Computed values

Task: estimate the transition-state theory on r²SCAN+rVV10 result for the reaction [C6H5O3P]H* + MoO2Cl2 → [C6H5O3P]MoO2Cl* + HCl at a full inhibitor layer of phenylphosphonic acid (bound by PhPO3H2 + OH* → PC6H6O3* + H2O; 3.4 per nm²), less one molecule per cell, on amorphous SiO2 with 4.1×10¹⁴ OH/cm² (in-plane cell area 1.45 nm², pressure of the gas 10 Pa) (remark: not checked against measurements; a chelated product may be lower; one patch of a glass that a learned potential made; the slab has a lower form; with estimated vibrations).
Answer: log₁₀ of the net reaction rate per surface site (s⁻¹) at 250 °C, side reactions ignored 2.3, log₁₀ of the net reaction rate per surface site (s⁻¹) at 400 °C, side reactions ignored 1.6 and log₁₀ of the net reaction rate per surface site (s⁻¹) at 550 °C, side reactions ignored 1.2

Task: estimate the transition-state theory on optB88-vdW//r²SCAN+rVV10 result for the reaction C4H7O2* + H2 → nPrCOOH + H* at a full inhibitor layer of butanoic acid (bound by nPrCOOH → C4H7O2* + ½ H2; 6.3 per nm²) on bare Ru(0001) (1.57 nm² cell, gas at 10 Pa) (remark: r2SCAN+rVV10 missed its lab check on layers' densities and losses).
Answer: log₁₀ of the net reaction rate per surface site (s⁻¹) at 150 °C, side reactions ignored -9.6, log₁₀ of the net reaction rate per surface site (s⁻¹) at 250 °C, side reactions ignored -5.8, log₁₀ of the net reaction rate per surface site (s⁻¹) at 350 °C, side reactions ignored -3.4 and log₁₀ of the net reaction rate per surface site (s⁻¹) at 450 °C, side reactions ignored -2.2

Task: estimate the r²SCAN+rVV10 result for the reaction O-H* + HfCl4 → O-HfCl3* + HCl at a full inhibitor layer of benzoic acid (bound by PhCOOH + OH* → C7H5O2* + H2O; 5.0 per nm²), less one molecule per cell, on amorphous HfO2 with 6.7×10¹⁴ OH/cm² (simulation cell cross-section 1.19 nm²) (remark: a surface atom is drawn up, over an unknown barrier; an unconfirmed saddle; one patch of a glass that a learned potential made; the inhibitors move aside, over an unknown barrier).
Answer: H–Cl distance of the forming or breaking bond in the activated complex 1.31 Å, Hf–O distance of the forming or breaking bond in the activated complex 1.93 Å, O–H distance of the forming or breaking bond in the activated complex 2.10 Å and Hf–Cl distance of the forming or breaking bond in the activated complex 3.81 Å

Q: What does r²SCAN+rVV10 give for the reaction Ru(dmbd)(CO)3 → Ru(dmbd)(CO)2* + CO (Ru(dmbd)(CO)3 = tricarbonyl(2,3-dimethylbutadiene)ruthenium) on F-covered TiN(111) with all sites of the next N plane occupied by F (simulation cell cross-section 0.93 nm²)?
A: The lower limit on the imaginary-mode wavenumber at the TS is 56 cm-1 and the ZPE contribution to the energy of the transition state measured from the separated reactants is -0.05 eV.

Task: estimate the transition-state theory on rev-vdW-DF2//r²SCAN+rVV10 result for tetrakis(ethylmethylamido)hafnium adsorbed on a full inhibitor layer of aniline (bound by aniline → C6H6N* + ½ H2; 2.7 per nm²) on clean tungsten (110) surface (simulation cell cross-section 1.48 nm²) (remark: not checked against measurements; with estimated vibrations).
Answer: common logarithm of k_des in s⁻¹ for the molecularly adsorbed species leaving intact at 150 °C 11.3

Q: What does r²SCAN+rVV10 give for the reaction Ru(EtCp)(dmpd) → C14H19Ru* + H* (by C-H scission; Ru(EtCp)(dmpd) = (2,4-dimethylpentadienyl)(ethylcyclopentadienyl)ruthenium) at a full inhibitor layer of 3-hexyne (bound by hexyne → C6H9* + ½ H2; 2.7 per nm²) on clean copper (111) surface (simulation cell cross-section 1.48 nm²) (remark: an unconfirmed saddle; the inhibitors move aside, over an unknown barrier)?
A: The Bader charge on the reacting Cu atom in the transition state is 0.06 e, the Bader charge on the reacting C atom in the transition state is -0.01 e and the Bader charge on the reacting H atom in the transition state is -0.22 e.